First-principles data

SevenNet-0 (machine-learned potential) gives Sc₉B₃InSn₂ (space group P-3m1) a volume per atom of 20.4 Å³/atom.